MnFe4Ni5 in P4/m; r2SCAN; density of states within about 0.2 eV of the Fermi level 0.601 states/eV per atom; spin polarisation near the Fermi level -47.01 %; largest spin moment on one atom 3.631 μB
ZrIrSi, (100) film, about 13 Å thick, with Sn for the outermost Si; PBEsol; density of states within about 0.2 eV of the Fermi level 0.718 states/eV per atom
Hf2ZrN2 in R3m, (11-20) surface, 11.2 Å film; TASK; density of states within about 0.2 eV of the Fermi level 0.397 states/eV per atom
Au₄Cu₅Zn, thin film exposing the (100) face, approximately 13 Å thick, indexed in the unit cell of the ordered structure; HSE06 (remark: doubtful); density of states within about 0.2 eV of the Fermi level 0.230 states/eV per atom
CaAu₂Zn₅ in Immm, (100) surface plane, film thickness 9.5 Å; vdW-DF-C09; density of states within about 0.2 eV of the Fermi level 0.460 states/eV per atom
PdNi5 in P-6m2, (11-20) surface, 5.1 Å film; PBEsol; density of states within about 0.2 eV of the Fermi level 1.821 states/eV per atom; spin polarisation near the Fermi level -81.24 %; largest spin moment on one atom 0.839 μB
Ni₄Cu₃Zn in I4/mmm; HSE06 (remark: doubtful); density of states within about 0.2 eV of the Fermi level 0.291 states/eV per atom
Sc₄AgIn₂Ga in R-3m, (10-10) surface plane, film thickness 7.0 Å; r2SCAN; density of states within about 0.2 eV of the Fermi level 0.757 states/eV per atom
TiPt₂Ga in P6₃/mmc, (10-10) surface plane, film thickness 10.9 Å; WC; density of states within about 0.2 eV of the Fermi level 0.609 states/eV per atom
RhPt₂Al₃ in P4/mmm, (110) surface plane, film thickness 6.2 Å; optB86b-vdW; density of states within about 0.2 eV of the Fermi level 0.455 states/eV per atom
Hf₄MoPd₃ in P4/mmm; HSE06; density of states within about 0.2 eV of the Fermi level 0.671 states/eV per atom
TaGeSb, (100) film, about 7 Å thick (on the ordered crystal's own axes), with Nb for the outermost Ta; HSE06; density of states within about 0.2 eV of the Fermi level 0.616 states/eV per atom